Simulation summary

## Li₂Mg₅In₂O₉ (space group #12), Hᵢ center
the study of a defect in DD-RSH-CAM (with r²SCAN+rVV10's lattice and size correction) results
DD-RSH-CAM formation energy of H_i⁺ at the VBM referenced to H₂ gas: -3.05 eV

## Na3Cd2SbO6 (space group Fddd), interstitial H
the study of a defect in DD-RSH-CAM (with r²SCAN's lattice and size correction) results
DD-RSH-CAM formation energy of H_i⁺ at the VBM referenced to H₂ gas: -2.42 eV

## Be₂GaAlSbAsTe₂ (space group #160), Hᵢ center
the study of a defect in DD-RSH-CAM (with r²SCAN+rVV10's lattice and size correction) results
DD-RSH-CAM formation energy of H_i⁺ at the VBM referenced to H₂ gas: 1.54 eV

## BiIn2O2F5 (space group Pnma), interstitial H
the study of a defect in DD-RSH-CAM (with r²SCAN+rVV10's lattice and size correction) results
DD-RSH-CAM formation energy of H_i⁺ at the VBM referenced to H₂ gas: -4.24 eV

## CaYZnSbO₆ (space group #7), Hᵢ center
the study of a defect in DD-RSH-CAM (with r²SCAN+rVV10's lattice and size correction) results
DD-RSH-CAM formation energy of H_i⁺ at the VBM referenced to H₂ gas: -2.94 eV

## AsON (space group #31), Hᵢ center
the study of a defect in DD-RSH-CAM (with r²SCAN+rVV10's lattice and size correction) results
DD-RSH-CAM formation energy of H_i⁺ at the VBM referenced to H₂ gas: -2.05 eV

## Ca₂GaSbO₆ (space group #14), Hᵢ center
the study of a defect in DD-RSH-CAM (with r²SCAN+rVV10's lattice and size correction) results
DD-RSH-CAM formation energy of H_i⁺ at the VBM referenced to H₂ gas: -2.92 eV

## AlSbO4 (space group P21212), interstitial H
the study of a defect in DD-RSH-CAM (with r²SCAN+rVV10's lattice and size correction) results
DD-RSH-CAM formation energy of H_i⁺ at the VBM referenced to H₂ gas: -3.45 eV

## Na₃Cd₂TaO₆ (space group #12), Hᵢ center
the study of a defect in DD-RSH-CAM (with r²SCAN+rVV10's lattice and size correction) results
DD-RSH-CAM formation energy of H_i⁺ at the VBM referenced to H₂ gas: -2.88 eV